PBEsol run on NbAg₃ in Fm3̄m finished: C44 = 95.79 GPa, isotropic Poisson ratio (VRH) = 0.382
PBEsol run on Co₂LiSi in Fm3̄m finished: C44 = 141.0 GPa, isotropic Poisson ratio (VRH) = 0.227, longitudinal sound velocity v_l (polycrystalline) = 7.467 km s⁻¹, S-wave velocity of the polycrystalline material = 4.436 km s⁻¹, Debye temperature (elastic) = 681.9 K
MACE-MPA-0 (machine-learned potential) run on Zn7Se5Te2 in R3m finished: C44 = 19.66 GPa, isotropic Poisson ratio (VRH) = 0.306, longitudinal sound velocity v_l (polycrystalline) = 3.962 km s⁻¹, S-wave velocity of the polycrystalline material = 2.095 km s⁻¹, Debye temperature (elastic) = 237.1 K
PET-OMat-S (machine-learned potential) run on Ti₃ZrBi₂P₂ in P3m1 finished: C44 = 82.04 GPa, isotropic Poisson ratio (VRH) = 0.274, longitudinal sound velocity v_l (polycrystalline) = 4.820 km s⁻¹, S-wave velocity of the polycrystalline material = 2.691 km s⁻¹, Debye temperature (elastic) = 329.7 K
r²SCAN run on MnGe₂ in I4/mmm (remark: doubtful) finished: C44 = 39.57 GPa, isotropic Poisson ratio (VRH) = 0.156, longitudinal sound velocity v_l (polycrystalline) = 3.747 km s⁻¹, S-wave velocity of the polycrystalline material = 2.393 km s⁻¹, Debye temperature (elastic) = 313.1 K
MACE-MPA-0 (machine-learned potential) run on HfAu₅Zn₄ in P4/mmm finished: C44 = 47.63 GPa, isotropic Poisson ratio (VRH) = 0.398
PET-OMAD-S (machine-learned potential) run on BaAgIn₆ in P4/mmm finished: C44 = 19.65 GPa, isotropic Poisson ratio (VRH) = 0.337, longitudinal sound velocity v_l (polycrystalline) = 3.007 km s⁻¹, S-wave velocity of the polycrystalline material = 1.492 km s⁻¹, Debye temperature (elastic) = 166.2 K
PET-OMat-S (machine-learned potential) run on TiNiGe in P6̄m2, lattice fixed to that of TiIrGe finished: C44 = 50.91 GPa, isotropic Poisson ratio (VRH) = 0.257, longitudinal sound velocity v_l (polycrystalline) = 5.173 km s⁻¹, S-wave velocity of the polycrystalline material = 2.958 km s⁻¹, Debye temperature (elastic) = 394.2 K
SevenNet-0+D3(BJ) (machine-learned potential) run on Ga2TeSe in P3m1 finished: C44 = 6.98 GPa, isotropic Poisson ratio (VRH) = 0.320
B3LYP run on AuScO₂ in R3̄m finished: C44 = 24.43 GPa, isotropic Poisson ratio (VRH) = 0.342, longitudinal sound velocity v_l (polycrystalline) = 5.060 km s⁻¹, S-wave velocity of the polycrystalline material = 2.483 km s⁻¹, Debye temperature (elastic) = 342.2 K
SOGGA11 run on δ-TaN in Fm-3m finished: C44 = 80.04 GPa, isotropic Poisson ratio (VRH) = 0.320, longitudinal sound velocity v_l (polycrystalline) = 5.957 km s⁻¹, S-wave velocity of the polycrystalline material = 3.062 km s⁻¹, Debye temperature (elastic) = 464.1 K
MACE-MPA-0 (machine-learned potential) run on Ti₅Ni₄Al in P4/mmm finished: C44 = 57.12 GPa, isotropic Poisson ratio (VRH) = 0.379, longitudinal sound velocity v_l (polycrystalline) = 5.592 km s⁻¹, S-wave velocity of the polycrystalline material = 2.466 km s⁻¹, Debye temperature (elastic) = 342.2 K
PET-OMat-S (machine-learned potential) run on Co₂AgCu in P4mm finished: C44 = 72.12 GPa, isotropic Poisson ratio (VRH) = 0.332, longitudinal sound velocity v_l (polycrystalline) = 4.688 km s⁻¹, S-wave velocity of the polycrystalline material = 2.350 km s⁻¹, Debye temperature (elastic) = 334.8 K
PBEsol run on Pt₂SeO in P4/mmm finished: C44 = -5.84 GPa
MACE-MPA-0 (machine-learned potential) run on CsMnNiCl6 in P312 finished: C44 = 5.32 GPa, isotropic Poisson ratio (VRH) = 0.340, longitudinal sound velocity v_l (polycrystalline) = 3.116 km s⁻¹, S-wave velocity of the polycrystalline material = 1.536 km s⁻¹, Debye temperature (elastic) = 163.4 K
SevenNet-0 (machine-learned potential) run on MnCr₂SnO₆ in R3 finished: C44 = 61.64 GPa, isotropic Poisson ratio (VRH) = 0.345, longitudinal sound velocity v_l (polycrystalline) = 6.687 km s⁻¹, S-wave velocity of the polycrystalline material = 3.249 km s⁻¹, Debye temperature (elastic) = 484.1 K